Simulation summary

According to WC, cubic Mg$_3$ZnTe$_4$ [P-43m] (+3% equibiaxial strain in (111)) has an E$_{strained}$ − E$_{unstrained}$ of 11.72 meV atom⁻¹ and an avg. in-plane stress (+ = tension) of 1.900 GPa. At the HSE06 level, cubic SrCaZnGa [F-43m] shows a K$_0$ of 32 GPa.